Computed values

formula	space group	method	result
Cr(SeO3)F	No. 2	r²SCAN+U	nearest neighbours (Se–O) 1.65 Å; nearest neighbours (Cr–F) 1.93 Å
LaMg3Ni2	No. 12	r2SCAN meta-GGA	reflectance (450 nm) 61 %; reflectance (550 nm) 63 %; reflectance (633 nm) 61 %; reflectance (650 nm) 60 %
In5GaSn	No. 74	r2SCAN meta-GGA	calculated band gap with spin-orbit coupling 0.00 eV
Rb2VAs2	Ibam	r²SCAN+rVV10 shifted to the HSE06 gap	refractive index at 589 nm (along a) 2.57; refractive index at 589 nm (along b) 2.51; refractive index at 589 nm (along c) 3.72
AgCd3Hf3F20	No. 176	r2SCAN meta-GGA	electrons per atom (filled shells, F 2p) 5.6; band centre from the valence band top (filled shells, F 2p) -2.75 eV
Nb4Ga2C	No. 227	r2SCAN meta-GGA	plasma frequency 2.58 eV; rms Fermi velocity 3.52 ×10⁵ m/s; resistivity times mean free path 27.6 ×10⁻¹⁶ Ω m²
Ba2Pd4In3Bi	No. 115	r2SCAN meta-GGA	electrons per atom (filled shells, In 5p) 2.1; band centre from the Fermi level (filled shells, In 5p) -2.31 eV; electrons per atom (filled shells, Bi 6s) 1.7; band centre from the Fermi level (filled shells, Bi 6s) -11.07 eV; electrons per atom (filled shells, Bi 6p) 3.5; band centre from the Fermi level (filled shells, Bi 6p) -2.85 eV
RaPoO3	No. 11	r²SCAN+rVV10 shifted to the HSE06 gap	refractive index at 589 nm (nearly perpendicular to the ab plane) 2.03; refractive index at 589 nm (along b) 2.13; refractive index at 589 nm (at 8° from a) 2.37
CaMgCuAl	No. 12	r2SCAN meta-GGA	field gradient Vzz (Ca) 0.79 ×10²¹ V/m²; field gradient's asymmetry (Ca) 0.92; quadrupole coupling size (Ca) 0.775 MHz; highest NQR line (Ca) 0.151 MHz; field gradient Vzz (Mg) -1.03 ×10²¹ V/m²; field gradient's asymmetry (Mg) 0.15
Y4GeAs2Se	No. 10	r2SCAN meta-GGA	volume 24.8 Å³/atom
La2Ru4Ge3P	No. 99	r2SCAN meta-GGA	mean Bader basin volume (La) 21.0 Å³; mean Bader basin volume (Ru) 18.2 Å³; mean Bader basin volume (Ge) 17.2 Å³; mean Bader basin volume (P) 17.2 Å³
PbGa2Cl6	No. 15	r²SCAN+rVV10	electrons per atom (filled shells, Pb 6s) 1.9; band centre from the valence band top (filled shells, Pb 6s) -5.71 eV; electrons per atom (filled shells, Pb 6p) 1.3; electrons per atom (filled shells, Ga 4s) 1.0; band centre from the valence band top (filled shells, Ga 4s) -6.97 eV; electrons per atom (filled shells, Ga 4p) 1.6